Pt2In2As (P3m1); DFT (r2SCAN); cell volume per atom: 20.2 Å^3/atom